We ran r2SCAN+rVV10//rev-vdW-DF2 on the bond-breaking step RuOF* → RuO* + F* on boron-precovered ruthenium (0001), 23.6 B nm⁻² (1.02 nm² cell) (remark: the same calculation in rev-vdW-DF2 missed its lab check on clean surfaces' barriers; a pose with a barely broken bond is lower; an adsorbed state may be short-lived; the layer has a lower arrangement that the search missed; the surface itself rearranges; the search may have missed a lower arrangement of the layer; only an estimate, as no saddle converged) and found that its forward activation barrier from the adsorbed reactant is 0.13 eV. When HCOO adlayer on the Ir(111) surface (1.03 nm² cell) is calculated with rev-vdW-DF2, the φ (coverage 5.8 nm⁻²) is 3.83 eV, the average QTAIM (Bader) charge per adsorbate at 5.8 nm⁻² is -0.48 e, the φ (coverage 6.8 nm⁻²) is 3.64 eV, the average QTAIM (Bader) charge per adsorbate at 6.8 nm⁻² is -0.48 e, the φ (coverage 7.8 nm⁻²) is 3.46 eV and the average QTAIM (Bader) charge per adsorbate at 7.8 nm⁻² is -0.48 e. When interstitial N in InGaZnO4 (space group P2/m) (with its cations ordered, net spin 0 μB at charge +3 and 1 μB at charge +2) is calculated with HISS (remark: an unsure charge correction; this method missed its lab check), the (3+/2+) CTL above the VBM is 1.36 eV and the (3+/2+) CTL below the CBM is 2.69 eV. When an O atom (neighbours Ga at 1.92 Å (which has 4 O), Ga at 1.93 Å (6 O), In at 2.23 Å (4 O), In at 2.62 Å (7 O); 2.34 Å from the defect) at an O vacancy (charge 0; the missing O was bonded to 2 In and 1 Ga; nearest metals In at 1.5 Å, In at 1.8 Å, Ga at 1.9 Å, Ga at 3.5 Å and In at 3.6 Å) in In-Ga-O in the amorphous phase (In:Ga at. ratio 2:1) is calculated with HSE06 ΔSCF on r2SCAN geometries (remark: not checked against measurements; a learned potential made the glass), the E_B(O 1s) − ⟨E_B(O 1s, defect-free film)⟩ is -0.30 eV. When Mn incorporated on the Hf sublattice in monoclinic HfO2 (space group P2_1/c) (net spin 4 μB at charge +1 and 3 μB at charge 0) is calculated with HISS (remark: the spin is unsure; such values missed their lab check), the vertical PL energy, conduction band electron captured by the defect at q = +1 is 4.20 eV. When NH2NH adsorbed on the Mo(110) surface precovered with 6.2 × 10^14 Br atoms/cm² (1.12 nm² cell) is calculated with rev-vdW-DF2, the net adsorbate charge (Bader partitioning of the electron density) is -0.46 e, the work function shift upon adsorption is -0.29 eV and the maximum harmonic vibrational wavenumber of the adsorbate is 3328 cm⁻¹. We ran rev-vdW-DF2 on the decomposition of adsorbed TiBr4 to adsorbed TiBr3 and adsorbed Br on silicon-terminated TiSi(210) (indexed with b < c < a) and found that its d(Ti–Br) at the transition state for the bond being cleaved is 3.24 angstrom, its TS imaginary mode frequency with a frozen slab (absolute value) is 45 cm⁻¹, its q_Bader(ads) at the TS is -0.88 e and its ΔZPE‡ (forward) is -0.01 eV. When the etch step (*Ge)SiH2F + H2O(g) → *GeH + SiH2F(OH)(g) (H2O breaking the last Si-Ge back bond) on hydrogen-terminated germanium (111) with one Ge-H bond per top-layer atom (1.25 nm² cell) is calculated with transition-state theory on rev-vdW-DF2//r2SCAN+rVV10 (remark: r2SCAN+rVV10 missed its lab check on barriers), the log base 10 of the number of barrier crossings per second per open site from the gas at 25 °C and 1 Torr is -10.7, the log base 10 of the number of barrier crossings per second per open site from the gas at 250 °C and 1 Torr is -5.5, the log base 10 of the number of barrier crossings per second per open site from the gas at 600 °C and 1 Torr is -2.7, the log10 of the rate constant in s⁻¹ for reaction from the adsorbed state at 25 °C is -3.5 and the log10 of the rate constant in s⁻¹ for reaction from the adsorbed state at 250 °C is 3.1. We ran DFT (LDA) on polar orthorhombic (Pca21) HfO2 with Ca on 3.12% of the cation sites and compensating vacancies on 1.56% of the O sites ((111) film at -3% biaxial strain, one quasi-random Hf31CaO63 cell, uniform polarization reversal with oxygen crossing the cation planes, through Pbcm) (remark: not checked against measurements) and found that its polarization switching barrier is 134.5 meV per formula unit, its energy of the switched state relative to the initial state, with the dopant sites unchanged is 0.7 meV per formula unit and its spontaneous polarization P_s (half the switched charge along c) is 64.5 μC/cm². We ran r2SCAN+rVV10 on the reaction MoO2Cl2 → MoO2Cl* + Cl* at a full inhibitor layer of trimethoxy(propyl)silane (bound by Si(nPr)(OMe)3 → SiC6H15O3* + ½ H2; 1.8 per nm²), less one molecule per cell, on clean Pt(111) surface (1.67 nm² cell) (remark: an unconfirmed saddle) and found that its Mo–Cl distance between the reacting atoms in the transition state is 4.03 angstrom, its Mo–Pt distance between the reacting atoms in the transition state is 2.53 angstrom and its Cl–Pt distance between the reacting atoms in the transition state is 2.37 angstrom. We ran r2SCAN on HSE06 geometries on a Mn interstitial defect in diamond cubic Si (charge +1, spin 2, about C3v symmetry, nucleus: Si with 4 Si at 2.35 to 2.43 Å and 1 Mn at 2.78 Å, 2.78 Å from the atom with the most spin, mean of 3 alike) and found that its Voronoi atomic spin population ρ is -0.007 electrons. We ran HSE06-D3(BJ)//r2SCAN+rVV10 on the ligand transfer F* + NbCl5 → Cl* + NbFCl4, which hands Cl to a top Si atom (originally bonded to 3 O and 1 F) on alpha-cristobalite SiO2 (101) surface bearing 4.9 F per square nanometre (1.63 nm² cell) (remark: r2SCAN+rVV10 missed its lab check on barriers; a higher saddle may lie on the way) and found that its intrinsic activation energy (relative to the adsorbed reactant) is 1.10 eV, its transition state energy with respect to the separated reactants is 0.58 eV, its reverse activation barrier relative to the adsorbed products is 0.82 eV and its overall activation energy with desorption included, taken as the largest climb from any state to a later one is 1.10 eV. We ran DFT-r2SCAN on polar orthorhombic (Pca21) Hf0.5Zr0.5O2 with Mg on 3.12% of the cation sites and compensating vacancies on 1.56% of the O sites ((111) film at 0% biaxial strain, one quasi-random Zr16Hf15MgO63 cell, single domain, axis 1 the long one and 3 along the polarization as counted from fluorite) (remark: not checked against measurements) and found that its piezoelectric modulus d33,f of a laterally clamped film along the surface normal is -2.18 pm/V. We ran CCSD(T)//ωB97X-D3(BJ) on the gas-phase dissociation Mo(OMe)3 → Mo(OMe)2 + OCH3 (remark: not checked against measurements; a ground state's spin is unsure) and found that its energy required to break the bond at T = 0 K is 3.97 eV. We ran optB88-vdW//r2SCAN+rVV10 on the reaction Ru(EtCp)(dmpd) → Ru(dmpd)* + EtCp* (Ru(EtCp)(dmpd) = (2,4-dimethylpentadienyl)(ethylcyclopentadienyl)ruthenium) at a full inhibitor layer of 3-hexyne (bound by hexyne → C6H9* + ½ H2; 2.8 per nm²) on pristine (100) surface of TiN (1.78 nm² cell) (remark: not checked against measurements; a surface atom is drawn up, over an unknown barrier; from a constrained structure, not a true saddle) and found that its E_TS relative to the separated reactants is 4.19 eV, its E_a from the adsorbed state is 5.23 eV and its inhibitor-induced shift in transition-state energy (inhibited minus uninhibited surface, each at its best site) is 4.00 eV. When a C atom (bonded to H, N and C, and to Al and Ru of the surface) of intact adsorbed pyridine on bare, unpassivated (110) RuAl (coverage 1.00 per nm²) is calculated with r2SCAN ΔSCF on r2SCAN+rVV10 geometries (remark: not checked against measurements), the core-level C 1s binding-energy shift (relative to C bonded to H, N and C in gaseous pyridine, after adding the adsorbate-free surface's work function) is -1.61 eV, the initial-state part of the C 1s shift (relative to C bonded to H, N and C in gaseous pyridine, after adding the adsorbate-free surface's work function) is 1.85 eV and the final-state (screening) part of the C 1s shift (relative to C bonded to H, N and C in gaseous pyridine, after adding the adsorbate-free surface's work function) is -3.46 eV. We ran PBEsol + Landauer transport on the Σ61 (11 1 0)[001] symmetric tilt grain boundary in bcc W (remark: the same calculation in r2SCAN missed its lab check) and found that its ASR (area-specific resistance) is 0.440 fΩ m², its mean electron reflectivity is 29.7 % and its ballistic Landauer conductance per unit area is 0.6752 ×10¹⁵ S/m². When the gas-phase dissociative electron attachment e⁻ + EtC≡CEt → CH3CHCCCH2CH3⁻ + H (parent molecule: 3-hexyne) is calculated with PBE0-D3(BJ)//ωB97X-D3(BJ) (remark: not checked against measurements), the thermodynamic energy threshold E_thr at 0 K is 2.99 eV. When an In atom (bonded to 5 O; 2.87 Å from the defect) at an O vacancy holding one H (charge +1; as H on metal; the missing O was bonded to 4 Zn; nearest metals Zn at 2.1 Å, Zn at 2.3 Å, Zn at 2.4 Å, Zn at 2.6 Å and Zn at 3.3 Å) in amorphous In-Ga-Zn oxide (In:Ga:Zn = 1:1:4) is calculated with DFT-r2SCAN (remark: not checked against measurements; a learned potential made the glass; includes a lasting rearrangement of the glass; without the cell's charged background, about 0.2 eV higher per unit of positive charge; with the core hole its sign may differ), the In 1s binding energy shift without final-state effects, relative to the In average in the defect-free film is 0.21 eV and the change in the atom's initial-state In 1s binding energy on introducing the defect is 0.09 eV. We ran DFT-HSE06 on an N dangling bond (backed by two Si) near the interface of Si3N4 on the polar faces of Al0.25Ga0.75N (2.7 Å into the amorphous Si3N4 from interface 1, the metal face, (0001), of Al0.25Ga0.75N against Si3N4, total charge 0, reaction: N• + H2 → N-H + H) (remark: one path at one site in one model; the dangling bond's spin starts on another atom; the released atom ends up bonded, not free; not checked against measurements) and found that its energy difference between final and initial states, E_f − E_i is -1.69 eV. We ran LAK on r2SCAN geometries on an O atom (bonded to 1 In, 1 Ga and 1 Zn; 2.59 Å from the defect) at interstitial H (charge -1; as H on metal; nearest metals Ga at 1.8 Å, In at 2.0 Å, Zn at 2.5 Å, In at 3.1 Å and Ga at 3.2 Å) in amorphous indium gallium zinc oxide with an atomic ratio of In:Ga:Zn = 2:1:1 (remark: such values missed their lab check; a learned potential made the glass; usually not the lowest form at this charge) and found that its electric quadrupole coupling constant C_Q of the O-17 nucleus is 3.95 MHz. When gaseous SiF3(NMe2) (name: (dimethylamino)trifluorosilane) is calculated with r2SCAN-D4//ωB97X-D3(BJ) (remark: not checked against measurements), the vertical ionization potential is 9.25 eV and the adiabatic ionization energy is 8.66 eV. When the reaction CHNC(CH3)NC* + O* → CNC(CH3)NC* + OH* on Rh(111) is calculated with harmonic transition-state theory on rev-vdW-DF2 (remark: this method missed its lab check on barriers), the base-10 logarithm of the per-site forward rate constant in s⁻¹ at 200 °C and unit coverages is -1.0, the base-10 logarithm of the per-site forward rate constant in s⁻¹ at 300 °C and unit coverages is 1.6, the base-10 logarithm of the per-site forward rate constant in s⁻¹ at 400 °C and unit coverages is 3.4 and the log10 of the reverse reaction rate per site in s⁻¹ at unit coverages and 300 °C is 0.0. When a free-standing 1.8 nm thick (111) film of Co (space group Fm-3m) (9 atomic layers, 300 K, current along [1-21]) is calculated with RPBE on rescaled PBEsol geometries (remark: not checked against measurements; a lower magnetic state may have been missed), the width-normalized ballistic conductance at ΔE_F = -0.2 eV is 26.5 G₀/nm, the width-normalized ballistic conductance at ΔE_F = -0.1 eV is 26.4 G₀/nm, the width-normalized ballistic conductance at ΔE_F = +0.1 eV is 29.4 G₀/nm and the width-normalized ballistic conductance at ΔE_F = +0.2 eV is 30.5 G₀/nm. When an ordered monolayer of the thiol C6H6S (R-SH → RS* + H*, R = phenyl, H* on a surface anion) on bare monoclinic WO3(001) (1.84 molecules per nm², 1 per cell) is calculated with optB88-vdW on rev-vdW-DF2 geometries (remark: this kind of calculation missed its lab check; such changes were mostly too negative; protons moved, so the layer isn't quite the equation's product), the ΔWF upon coating (vacuum-level offset, band bending not included) is -1.20 eV. When the aqueous cleavage of the Si-Si bond of SiH2(OH)-SiH2BH3⁻ (a cluster model of boron-doped silicon) by OH⁻ (3 further explicit waters, etchant at 1 mol/L, associative path) is calculated with ωB97M-V/C-PCM//B3LYP-D4 (remark: this method missed its lab check; continuum solvation is poor at so high a charge; B3LYP-D4 and ωB97M-V disagree, so the saddle may be misplaced), the largest free energy barrier at 25 °C measured from the reactants or any preceding minimum is 91.3 kJ/mol and the log10 of the Eyring rate constant per bond (s⁻¹) at 25 °C and 1 M etchant is -3.2. When an O atom (bonded to 2 In and 1 Zn; 3.27 Å from the defect) at an O vacancy holding one H (charge +1; as H on metal; the missing O was bonded to 2 In and 1 Zn; nearest metals In at 1.9 Å, In at 2.2 Å, Zn at 3.0 Å, Ga at 3.2 Å and In at 3.7 Å) in amorphous In-Ga-Zn oxide (In:Ga:Zn = 3:1:1) is calculated with DFT-r2SCAN (remark: not checked against measurements; a learned potential made the glass; includes a lasting rearrangement of the glass; without the cell's charged background, about 0.2 eV higher per unit of positive charge; with the core hole its sign may differ), the O 1s binding energy shift without final-state effects, relative to the O average in the defect-free film is -0.66 eV and the change in the atom's initial-state O 1s binding energy on introducing the defect is -0.11 eV. When gaseous MeNHNH2 (name: methylhydrazine) is calculated with binary-encounter-Bethe (BEB) theory on Hartree-Fock orbitals with an ωB97M-V threshold (remark: not checked against measurements), the total electron ionization cross section at 10 eV is 0.0747 Å², the total electron ionization cross section at 12 eV is 0.401 Å², the total electron ionization cross section at 15 eV is 1.02 Å², the total electron ionization cross section at 20 eV is 2.48 Å², the total electron ionization cross section at 30 eV is 4.92 Å² and the total electron ionization cross section at 50 eV is 7.14 Å². We ran DFT-PBEsol on Hf incorporated on the Mo sublattice in MoSi2 (space group I4/mmm) (remark: not checked against measurements) and found that its relative formation energy of Hf (most stable site = 0) under extreme Mo-rich conditions, at which a native defect forms at no energy cost is 2.93 eV, its relative formation energy of Hf (most stable site = 0) under extreme Si-rich conditions, at which a native defect forms at no energy cost is 0.00 eV and its ΔE_f relative to the most stable Hf site (midpoint chemical potentials) is 0.00 eV. We ran DFT-r2SCAN on a Zn atom (neighbours O at 1.94, 1.94, 2.02 and 2.04 Å; nearest metal Zn at 3.04 Å; 4.36 Å from the defect) at interstitial H (charge 0; as H on metal; nearest metals Zn at 1.7 Å, In at 2.5 Å, Zn at 3.1 Å, In at 3.1 Å and In at 3.3 Å) in amorphous indium gallium zinc oxide with an atomic ratio of In:Ga:Zn = 5:1:6 (remark: a learned potential made the glass; the structure isn't a minimum in HSE06; the isotropic part lacks core polarization; this form is never the stable one in HSE06) and found that its isotropic ⁶⁷Zn hyperfine coupling constant is -3.8 MHz, its ⁶⁷Zn hyperfine coupling A_xx (smallest-magnitude principal value) is -1.8 MHz, its intermediate-magnitude ⁶⁷Zn A-tensor principal component is -4.0 MHz and its largest-magnitude principal component of the zinc-67 hyperfine interaction is -5.5 MHz. When gaseous La(tBu)Cl2 (name: (tert-butyl)dichlorolanthanum) is calculated with ωB97M-V without VV10//ωB97X-D3(BJ) (remark: not checked against measurements), the isotropic static electronic polarizability is 19.0 Å^3. When Na (single atom) / free-standing pristine 1L 1T-PtS2 is calculated with rev-vdW-DF2 on r2SCAN+rVV10 geometries (remark: the same calculation in r2SCAN+rVV10 missed its lab check), the depth of the deepest binding site below the free-atom energy (positive if bound) is 1.69 eV and the transition-state energy for penetration relative to the free atom is 2.92 eV.